Computed values

MgZr8Al2Pb3SnN4 in Pm; DFT (r2SCAN); magnetization M 0.00 Bohr magnetons per atom
Cd4(OH)ICl2F4 in R-3m; HSE06+D3; calculated band gap 2.36 eV
TaFeAs in F-43m, (100) surface, no spin; DFT (r2SCAN); surface energy per unit area 2.82 J/m2
ScB₂C in Pbam; DFT (r2SCAN); incompressibility 201 GPa
Hf₃In₈Sc₉CsSe₂₄ in R3̄m; r2SCAN+rVV10; shear modulus G 17 GPa; E 42 GPa
Al₂HgLi₂S₅ in C222₁; DFT (r2SCAN); density 3.42 g/cm3; energy above the convex hull of competing phases 49 meV atom⁻¹; cohesive energy Ec 3.74 eV/atom
strontium nickel tungstate (Sr₂NiWO₆) in I4/m; DFT (r2SCAN); shear modulus G 60 GPa; E 160 GPa
BiRu₄Zr₃ in Im3̄m; r2SCAN+rVV10; atomic volume 17.2 Å^3/atom
zinc-blende CdS in F-43m, (110) surface; r2SCAN+rVV10; surface energy per unit area 0.58 J/m2
Co6NbTe3 in P63/m; DFT (r2SCAN); formation enthalpy 0.05 eV/atom
TaNi2Te2 in Pnma; DFT (r2SCAN); density 8.84 g/cm3; energy above the convex hull of competing phases 12 meV atom⁻¹; cohesive energy Ec 4.75 eV/atom; total DOS at the Fermi energy 0.48 per eV per atom
Hf₆Ge₇Se₇ in Cmc2₁; r2SCAN+rVV10; magnetization M 0.00 Bohr magnetons per atom
WScC in Imma, (1 1 0) slab; DFT-PBEsol; surface energy per unit area 1.99 J/m2
CuIr in Fd3̄m, (1 1 1) slab; DFT (r2SCAN) (remark: on the IrCu3 side of (111), O next to Ir, H to Cu and Ir); r²SCAN barrier height Eb for dissociative chemisorption of gaseous H₂O 0.21 eV; activation barrier Ea for H₂O(ads) dissociation calculated with the r2SCAN functional 0.83 eV; transition-state (TS) energy for H₂O splitting at the r2SCAN level 0.21 eV
Al₃Hg₂Ir₄ in I4/mmm; DFT (r2SCAN); density 15.05 g/cm3; energy above the convex hull of competing phases 107 meV atom⁻¹; cohesive energy Ec 5.05 eV/atom; total DOS at the Fermi energy 0.22 per eV per atom
M-yttrium orthoniobate; DFT (r2SCAN); electron self-trapping energy 0.65 eV; depth of the electron polaron state below the conduction band minimum 1.61 eV; E_CBM − E_level for an electron self-trapped on niobium 1.61 eV